isolated Cu adatom on Al(111) whose top layer contains Ta at a fraction of 1/4 by r2SCAN+rVV10 (remark: the adatom is metastable, as it's lower once it enters or rearranges the surface; the added element's arrangement is assumed) → distance to the nearest Al atom (at its lowest site) 2.48 Å, height above the clean surface's outermost atom (at its lowest site) 1.72 Å, Bader charge (at its lowest site) -0.81 e, magnitude of its Hirshfeld spin moment (at its lowest site) 0.00 μB